DFT results

Crystal  Symmetry  Case  Theory  Result
La3Ir2Cu4  C2/m  iridium-193 Mössbauer spectra  r2SCAN  Ir Mössbauer ΔE_Q 3.59 mm/s; main component V_zz of the EFG tensor at Ir 22.5 ×10²¹ V/m²; η_Q(Ir) 0.46
Au2ZnSn  Pmmn  gold-197 Mössbauer spectra  r2SCAN  Au Mössbauer ΔE_Q 2.15 mm/s; main component V_zz of the EFG tensor at Au 17.7 ×10²¹ V/m²; η_Q(Au) 0.98
SrGeIrO6  P-31c  iridium-193 Mössbauer spectra  r2SCAN  Ir Mössbauer ΔE_Q 0.82 mm/s; main component V_zz of the EFG tensor at Ir 5.26 ×10²¹ V/m²; η_Q(Ir) 0.18
Ca2AgAu  P21/m  197Au Mössbauer spectrum  r2SCAN  Au Mössbauer ΔE_Q 1.46 mm/s; main component V_zz of the EFG tensor at Au 13.4 ×10²¹ V/m²; η_Q(Au) 0.44